Simulation summary

Crystal & Symmetry & Case & Method & Remark & Mean electron mass [m_e] \\
\hline
ordered Mg0.6Hg0.4Se0.2Te0.8 & R3m, rhombohedral & - & DFT (PBEsol) & - & 0.05 \\
ZrP2O6H2 & P-3m1 & +0.8% biaxial strain in the (0001) plane & HSE06+D3 & - & 0.97 \\
ordered LiSn0.5Ge0.5Se2 & I-42m, tetragonal & - & AM05 & doubtful & 0.30 \\
Sr2SnO4 & P42/ncm & +1.2% biaxial strain in the (001) plane & DFT (PBEsol) & - & 0.39 \\
La2YBiO4Te2 & Amm2 & - & DFT (r2SCAN) & doubtful & 1.21 \\
MgPbP2 & I-42d, tetragonal & +1.6% uniaxial strain parallel to [001] & GAM & - & 0.09 \\
KPN2 & Fd-3m & - & mBEEF & - & 0.49 \\
HgBr3 & C2, monoclinic & - & DFT (PBEsol) & - & 0.51 \\
C30H36Br2N2O4 & P-1, triclinic & under 1.5 GPa & vdW-DF2 & - & 3.23 \\
CIN & R3m, rhombohedral & under 1 GPa & r²SCAN+D3(BJ)-ATM+SOC & - & 0.89 \\
Li3Sc3Pd2PtSi3 & Imm2 & - & revTPSS & - & 1.00 \\
GaAl3BN5 & R3m, rhombohedral & at the lattice parameters of InAl3BN5 & mBJ & - & 0.32 \\
Ba4AgAuO6 & Cmcm, orthorhombic & under 20 GPa & DFT (r2SCAN) & - & 0.97 \\
GaS & R-3m & at 4 GPa & rSCAN & - & 0.44 \\
CsRbPdSi2 & P3m1, trigonal & - & DFT (PBEsol) & - & 0.36 \\
PbMgSe2 & Cm, monoclinic & - & DFT (r2SCAN) & - & 0.23 \\
Ca4AsSe2Cl & I4/mmm, tetragonal & - & DFT (r2SCAN) & doubtful & 0.42 \\
Sn3Bi6Te11Se & Cm, monoclinic & - & LAK & - & 0.17 \\
Hf2PtS2Se4 & Cm, monoclinic & -2% uniaxial strain parallel to [001] & rev-vdW-DF2 & - & 1.32 \\
strontium nickelate (SrNiO3) & P6_3mc, hexagonal & - & rSCAN & - & 1.67 \\
CaZrPb2O6 & F-43m, cubic & - & BEEF-vdW & - & 0.36 \\
NaAlTiSe4 & I-4 & - & SCAN & - & 0.99 \\
Cs2LiRhF6 & Fm-3m, cubic & - & DFT (PBEsol) & - & 2.48 \\
MgLu2SiO6 & R-3, rhombohedral & - & DFT (PBEsol) & - & 0.40 \\